{"compound": "Ti-Fe-Co compound TiFe2Co5", "space_group": "I4/mmm", "method": "DFT (r2SCAN)", "D_calc [g/cm³]": 8.06, "atomisation energy per atom [eV atom⁻¹]": 4.87, "D(EF) [per eV per atom]": 0.543}
{"compound": "MgBe2H6 (magnesium beryllium hydride)", "space_group": "Ibam", "method": "DFT (r2SCAN)", "D_calc [g/cm³]": 0.93, "formation energy with respect to competing phases [meV/atom]": 22, "atomisation energy per atom [eV atom⁻¹]": 2.72}
{"compound": "ZrVCrGa", "space_group": "F-43m", "method": "r2SCAN+rVV10", "D_calc [g/cm³]": 6.76, "formation energy with respect to competing phases [meV/atom]": 59, "atomisation energy per atom [eV atom⁻¹]": 4.73}
{"compound": "TiCl2", "space_group": "P-3m1", "method": "r2SCAN+U", "D_calc [g/cm³]": 2.69, "lab value": "density = 3.13 g/cm³ (C6)"}
{"compound": "LiGeBO4", "space_group": "I-4", "method": "DFT (r2SCAN)", "D_calc [g/cm³]": 3.67, "formation energy with respect to competing phases [meV/atom]": -15, "atomisation energy per atom [eV atom⁻¹]": 5.55}
{"compound": "RbCoO2 (rubidium cobalt oxide)", "space_group": "Pnma", "method": "r2SCAN+U", "D_calc [g/cm³]": 4.33, "formation energy with respect to competing phases [meV/atom]": 16, "lab value": "RbCoO2 (orthorhombic, Pbca): density = 4.46 g/cm³ (powder, directly measured, not X-ray density)"}
{"compound": "Li3TaO4", "space_group": "Pmn21", "method": "DFT (PBE)", "D_calc [g/cm³]": 4.74, "formation energy with respect to competing phases [meV/atom]": 9, "atomisation energy per atom [eV atom⁻¹]": 5.68}
{"compound": "KLi2AlF6 (potassium lithium aluminum fluoride)", "space_group": "R-3", "method": "DFT (r2SCAN)", "D_calc [g/cm³]": 2.47, "formation energy with respect to competing phases [meV/atom]": 21, "atomisation energy per atom [eV atom⁻¹]": 4.75}